Computed values

- silicon dangling bond back-bonded to one oxygen and two germanium atoms near the interface of HfO₂/SiO₂ on Si₀.₇₅Ge₀.₂₅(001) biaxially strained to match silicon, 0.4 Å into the Si0.75Ge0.25 from interface 4, the lower (001) face of Si0.75Ge0.25 against SiO2, total charge 0, reaction: Si• + H2O → Si-OH + H: r2SCAN+rVV10 (remark: one path at one site in one model; the released atom ends up bonded, not free; not checked against measurements) energy of the initial state relative to the neutral dangling bond alone and H2O in the gas -1.59 eV, energy of the transition state relative to the neutral dangling bond alone and H2O in the gas 0.19 eV
- Si dangling bond (three C back-bonds) near the nitrided SiO₂/4H-SiC(0001) and (000-1) interfaces, 0.7 Å into the 4H-SiC from interface 1, the Si face, (0001), of 4H-SiC against nitrided SiO2, total charge 0, reaction: Si• + H2O → Si-OH + H: HISS (remark: one path at one site in one model; the bonds that change differ from those named; not checked against measurements) energy of the initial state relative to the neutral dangling bond alone and H2O in the gas 0.01 eV, energy of the transition state relative to the neutral dangling bond alone and H2O in the gas 1.09 eV, energy of the final state relative to the neutral dangling bond alone and H2O in the gas -0.02 eV
- a Ga dangling bond (backed by three N) near the interface of SiO2 on the polar faces of Al0.25Ga0.75N, 0.6 Å into the Al0.25Ga0.75N from interface 1, the metal face, (0001), of Al0.25Ga0.75N against SiO2, total charge 0, reaction: Ga• + H2O → Ga-OH + H: r²SCAN (remark: one path at one site in one model; the released atom ends up bonded, not free; may include a change elsewhere in the stack; the reactants have a lower arrangement; not checked against measurements) energy of the initial state relative to the neutral dangling bond alone and H2O in the gas -1.50 eV
- unsaturated Si bond with three Si back-bonds near the SiO₂/Si₀.₇₅Ge₀.₂₅(001) interface, Si₀.₇₅Ge₀.₂₅ being strained to Si, 0.8 Å into the Si0.75Ge0.25 from interface 2, total charge 0, reaction: Si• + H2O → Si-OH + H: r²SCAN (remark: one path at one site in one model; the bonds that change differ from those named; the released atom ends up bonded, not free; the reactants have a lower arrangement; not checked against measurements) energy of the initial state relative to the neutral dangling bond alone and H2O in the gas -0.09 eV
- near-interface Ge dangling-bond defect backed by one Ge and two Si at SiO₂ on relaxed Si₀.₂₅Ge₀.₇₅(001), 1.4 Å into the Si0.25Ge0.75 from interface 1, total charge 0, reaction: Ge• + H2O → Ge-OH + H: HISS (remark: one path at one site in one model; the released atom ends up bonded, not free; not checked against measurements) energy of the initial state relative to the neutral dangling bond alone and H2O in the gas 0.07 eV, energy of the transition state relative to the neutral dangling bond alone and H2O in the gas 1.76 eV, energy of the final state relative to the neutral dangling bond alone and H2O in the gas 0.65 eV
- a Si dangling bond (backed by two Si and one O) near the interface of HfO2 on Si(001), 0.4 Å into the Si from interface 1, the upper (001) face of Si against HfO2, total charge 0, reaction: Si• + H2O → Si-OH + H: r2SCAN+rVV10 (remark: one path at one site in one model; the released atom ends up bonded, not free; not checked against measurements) energy of the initial state relative to the neutral dangling bond alone and H2O in the gas -0.60 eV, energy of the transition state relative to the neutral dangling bond alone and H2O in the gas 0.70 eV, energy of the final state relative to the neutral dangling bond alone and H2O in the gas -0.92 eV
- near-interfacial In DB backed by one O and two As in the HfO₂/InAs(001) heterostructure (In-terminated substrate), 0.3 Å into the InAs from interface 1, the upper cation-terminated (001) face of InAs against HfO2, total charge 0, reaction: In• + H2O → In-OH + H: LC-ωPBE (remark: one path at one site in one model; the released atom ends up bonded, not free; an end point may not be fully relaxed; not checked against measurements) energy of the initial state relative to the neutral dangling bond alone and H2O in the gas -0.34 eV
- Si dangling bond with two Si and one O back bonds near the Si(001)/SiO₂ interface, 1.2 Å into the Si from interface 1, total charge 0, reaction: Si• + H2O → Si-OH + H: r²SCAN (remark: one path at one site in one model; the released atom ends up bonded, not free; an end point may not be fully relaxed; the path dips below its start; not checked against measurements) energy of the initial state relative to the neutral dangling bond alone and H2O in the gas -0.32 eV